Relaxed structures from a DFT study of the reaction H2(g) + Cl* → H* + HCl(g) (exchange with a surface group; the molecule's H atom bonds to the surface group's Cl atom, and the rest of the molecule stays on the surface) at a surface Ga atom on otherwise clean GaN(10-10)

They can include metastable forms and reference structures, such as a clean host or a free molecule. Learned potentials proposed many of the starting structures, and made any amorphous part.

A slab (ClGa48H19N48), relaxed in r2SCAN+rVV10 with the first 48 atoms held:
116
Lattice="12.7076 0 0 0 10.3482 0 0 0 22.5" pbc="T T F"
H 0 4.658 6
H 3.177 4.658 6
H 6.354 4.658 6
H 9.531 4.658 6
H 0 9.832 6
H 3.177 9.832 6
H 6.354 9.832 6
H 9.531 9.832 6
H 0 2.281 6.529
H 3.177 2.281 6.529
H 6.354 2.281 6.529
H 9.531 2.281 6.529
H 0 7.455 6.529
H 3.177 7.455 6.529
H 6.354 7.455 6.529
H 9.531 7.455 6.529
Ga 0 0 7.483
Ga 3.177 0 7.483
Ga 6.354 0 7.483
Ga 9.531 0 7.483
N 0 1.949 7.483
N 3.177 1.949 7.483
N 6.354 1.949 7.483
N 9.531 1.949 7.483
Ga 0 5.174 7.483
Ga 3.177 5.174 7.483
Ga 6.354 5.174 7.483
Ga 9.531 5.174 7.483
N 0 7.123 7.483
N 3.177 7.123 7.483
N 6.354 7.123 7.483
N 9.531 7.123 7.483
Ga 1.589 2.587 8.4
Ga 4.765 2.587 8.4
Ga 7.942 2.587 8.4
Ga 11.119 2.587 8.4
N 1.589 4.536 8.4
N 4.765 4.536 8.4
N 7.942 4.536 8.4
N 11.119 4.536 8.4
Ga 1.589 7.761 8.4
Ga 4.765 7.761 8.4
Ga 7.942 7.761 8.4
Ga 11.119 7.761 8.4
N 1.589 9.71 8.4
N 4.765 9.71 8.4
N 7.942 9.71 8.4
N 11.119 9.71 8.4
N 1.594 1.93 10.222
N 4.768 1.924 10.215
N 7.935 1.93 10.224
N 11.118 1.927 10.224
Ga 1.586 5.129 10.243
Ga 4.767 5.138 10.233
Ga 7.944 5.128 10.243
Ga 11.118 5.13 10.25
N 1.589 7.094 10.221
N 4.766 7.1 10.222
N 7.942 7.094 10.22
N 11.119 7.096 10.221
Ga 1.587 10.314 10.243
Ga 4.766 10.311 10.244
Ga 7.944 10.316 10.242
Ga 11.119 10.31 10.245
Ga 0.004 2.584 11.111
Ga 3.195 2.569 11.131
Ga 6.339 2.57 11.141
Ga 9.523 2.584 11.116
Ga -0.001 7.761 11.108
Ga 3.174 7.772 11.099
Ga 6.358 7.771 11.099
Ga 9.531 7.759 11.107
N 0.002 4.521 11.168
N 3.189 4.515 11.158
N 6.342 4.516 11.16
N 9.527 4.522 11.169
N -0.001 9.697 11.161
N 3.174 9.701 11.157
N 6.358 9.701 11.157
N 9.53 9.695 11.16
N 0.004 1.906 13.004
N 3.192 1.923 12.99
N 6.339 1.925 13
N 9.526 1.907 12.999
Ga 3.134 5.13 13.019
Ga 6.405 5.127 13.023
N 0 7.074 12.999
N 3.174 7.069 12.991
N 6.359 7.07 12.992
N 9.528 7.075 13
Ga 9.524 5.125 13.097
Ga 12.706 5.127 13.094
Ga -0.001 10.307 13.087
Ga 3.171 10.324 13.084
Ga 6.358 10.326 13.077
Ga 9.535 10.309 13.078
Ga 1.603 2.71 13.649
Ga 11.118 2.72 13.636
Ga 1.588 7.901 13.634
Ga 4.766 7.907 13.598
Ga 7.943 7.905 13.635
Ga 11.118 7.896 13.636
Ga 7.931 2.697 13.69
N 4.767 4.503 13.849
N 4.767 9.683 13.845
Ga 4.762 2.553 13.932
N 1.596 4.511 13.894
N 7.935 4.509 13.909
N 11.118 4.511 13.895
N 1.589 9.689 13.883
N 7.943 9.696 13.889
N 11.118 9.688 13.888
H 4.764 4.775 14.833
H 7.995 1.269 15.511
H 7.957 1.96 15.825
Cl 4.698 2.117 16.06

A slab (ClGa48H19N48), relaxed in r2SCAN+rVV10 with the first 48 atoms held:
116
Lattice="12.7076 0 0 0 10.3482 0 0 0 22.5" pbc="T T F"
H 0 4.658 6
H 3.177 4.658 6
H 6.354 4.658 6
H 9.531 4.658 6
H 0 9.832 6
H 3.177 9.832 6
H 6.354 9.832 6
H 9.531 9.832 6
H 0 2.281 6.529
H 3.177 2.281 6.529
H 6.354 2.281 6.529
H 9.531 2.281 6.529
H 0 7.455 6.529
H 3.177 7.455 6.529
H 6.354 7.455 6.529
H 9.531 7.455 6.529
Ga 0 0 7.483
Ga 3.177 0 7.483
Ga 6.354 0 7.483
Ga 9.531 0 7.483
N 0 1.949 7.483
N 3.177 1.949 7.483
N 6.354 1.949 7.483
N 9.531 1.949 7.483
Ga 0 5.174 7.483
Ga 3.177 5.174 7.483
Ga 6.354 5.174 7.483
Ga 9.531 5.174 7.483
N 0 7.123 7.483
N 3.177 7.123 7.483
N 6.354 7.123 7.483
N 9.531 7.123 7.483
Ga 1.589 2.587 8.4
Ga 4.765 2.587 8.4
Ga 7.942 2.587 8.4
Ga 11.119 2.587 8.4
N 1.589 4.536 8.4
N 4.765 4.536 8.4
N 7.942 4.536 8.4
N 11.119 4.536 8.4
Ga 1.589 7.761 8.4
Ga 4.765 7.761 8.4
Ga 7.942 7.761 8.4
Ga 11.119 7.761 8.4
N 1.589 9.71 8.4
N 4.765 9.71 8.4
N 7.942 9.71 8.4
N 11.119 9.71 8.4
N 1.595 1.93 10.223
N 4.765 1.923 10.214
N 7.937 1.93 10.223
N 11.119 1.926 10.224
Ga 1.586 5.13 10.243
Ga 4.766 5.14 10.232
Ga 7.945 5.13 10.243
Ga 11.119 5.131 10.249
N 1.589 7.094 10.221
N 4.766 7.1 10.221
N 7.942 7.094 10.221
N 11.12 7.096 10.221
Ga 1.587 10.314 10.243
Ga 4.766 10.309 10.244
Ga 7.944 10.314 10.243
Ga 11.119 10.309 10.246
Ga 0.005 2.584 11.112
Ga 3.194 2.57 11.134
Ga 6.336 2.569 11.133
Ga 9.526 2.584 11.113
Ga 0 7.761 11.108
Ga 3.175 7.772 11.102
Ga 6.357 7.771 11.101
Ga 9.531 7.761 11.108
N 0.003 4.522 11.168
N 3.189 4.516 11.159
N 6.342 4.515 11.159
N 9.528 4.522 11.168
N 0 9.697 11.161
N 3.173 9.701 11.156
N 6.357 9.701 11.156
N 9.531 9.697 11.162
N 0.003 1.906 13.005
N 3.193 1.924 12.994
N 6.338 1.923 12.994
N 9.527 1.906 13.005
Ga 3.133 5.131 13.02
Ga 6.398 5.132 13.02
N 0.002 7.075 12.999
N 3.176 7.07 12.994
N 6.357 7.071 12.989
N 9.53 7.075 12.999
Ga 0 5.128 13.096
Ga 9.531 5.128 13.095
Ga 0 10.307 13.087
Ga 3.174 10.323 13.082
Ga 6.356 10.323 13.083
Ga 9.531 10.307 13.087
Ga 1.603 2.71 13.65
Ga 7.928 2.711 13.65
Ga 11.119 2.72 13.643
Ga 1.589 7.901 13.635
Ga 4.767 7.906 13.61
Ga 7.942 7.901 13.633
Ga 11.12 7.896 13.638
N 4.765 4.501 13.849
Ga 4.765 2.55 13.934
N 1.596 4.511 13.896
N 7.935 4.511 13.896
N 11.119 4.512 13.897
N 1.59 9.689 13.883
N 4.765 9.686 13.85
N 7.94 9.689 13.883
N 11.119 9.687 13.887
H 4.762 4.767 14.834
Cl 4.766 2.116 16.061
H 5.035 6.92 16.143
H 4.919 7.66 16.158

A slab (Ga48H18N48), relaxed in r2SCAN+rVV10 with the first 48 atoms held:
114
Lattice="12.7076 0 0 0 10.3482 0 0 0 22.5" pbc="T T F"
H 0 4.658 6
H 3.177 4.658 6
H 6.354 4.658 6
H 9.531 4.658 6
H 0 9.832 6
H 3.177 9.832 6
H 6.354 9.832 6
H 9.531 9.832 6
H 0 2.281 6.529
H 3.177 2.281 6.529
H 6.354 2.281 6.529
H 9.531 2.281 6.529
H 0 7.455 6.529
H 3.177 7.455 6.529
H 6.354 7.455 6.529
H 9.531 7.455 6.529
Ga 0 0 7.483
Ga 3.177 0 7.483
Ga 6.354 0 7.483
Ga 9.531 0 7.483
N 0 1.949 7.483
N 3.177 1.949 7.483
N 6.354 1.949 7.483
N 9.531 1.949 7.483
Ga 0 5.174 7.483
Ga 3.177 5.174 7.483
Ga 6.354 5.174 7.483
Ga 9.531 5.174 7.483
N 0 7.123 7.483
N 3.177 7.123 7.483
N 6.354 7.123 7.483
N 9.531 7.123 7.483
Ga 1.589 2.587 8.4
Ga 4.765 2.587 8.4
Ga 7.942 2.587 8.4
Ga 11.119 2.587 8.4
N 1.589 4.536 8.4
N 4.765 4.536 8.4
N 7.942 4.536 8.4
N 11.119 4.536 8.4
Ga 1.589 7.761 8.4
Ga 4.765 7.761 8.4
Ga 7.942 7.761 8.4
Ga 11.119 7.761 8.4
N 1.589 9.71 8.4
N 4.765 9.71 8.4
N 7.942 9.71 8.4
N 11.119 9.71 8.4
N 1.598 1.931 10.224
N 4.765 1.922 10.213
N 7.933 1.931 10.224
N 11.119 1.925 10.222
Ga 1.588 5.128 10.244
Ga 4.765 5.139 10.232
Ga 7.943 5.128 10.244
Ga 11.119 5.131 10.249
N 1.589 7.093 10.22
N 4.765 7.1 10.221
N 7.942 7.093 10.221
N 11.119 7.096 10.221
Ga 1.588 10.316 10.244
Ga 4.765 10.31 10.244
Ga 7.943 10.316 10.243
Ga 11.119 10.308 10.246
Ga 0.005 2.584 11.108
Ga 3.202 2.569 11.142
Ga 6.329 2.569 11.142
Ga 9.526 2.584 11.108
Ga 0 7.761 11.107
Ga 3.174 7.771 11.099
Ga 6.357 7.771 11.099
Ga 9.531 7.761 11.107
N 0.003 4.522 11.168
N 3.19 4.516 11.159
N 6.341 4.516 11.159
N 9.528 4.522 11.168
N 0.001 9.696 11.161
N 3.174 9.7 11.158
N 6.356 9.7 11.158
N 9.53 9.697 11.161
N 0.001 1.906 13
N 3.202 1.928 12.997
N 6.329 1.928 12.997
N 9.53 1.906 13
Ga 3.142 5.123 13.022
Ga 6.389 5.123 13.022
N 0.002 7.076 12.999
N 3.176 7.068 12.992
N 6.355 7.068 12.992
N 9.529 7.076 12.998
Ga 0.001 5.128 13.095
Ga 9.529 5.129 13.094
Ga 0 10.307 13.086
Ga 3.173 10.332 13.081
Ga 6.358 10.333 13.081
Ga 9.531 10.307 13.086
Ga 1.605 2.71 13.629
Ga 7.926 2.71 13.63
Ga 11.119 2.723 13.637
Ga 1.591 7.904 13.631
Ga 4.765 7.913 13.597
Ga 7.94 7.903 13.63
Ga 11.119 7.898 13.635
N 1.597 4.508 13.896
N 4.765 4.495 13.863
N 7.933 4.509 13.896
N 11.119 4.514 13.898
N 1.591 9.692 13.885
N 4.765 9.689 13.857
N 7.94 9.691 13.885
N 11.119 9.688 13.889
Ga 4.765 2.521 14.036
H 4.765 4.817 14.831
H 4.766 2.121 15.529
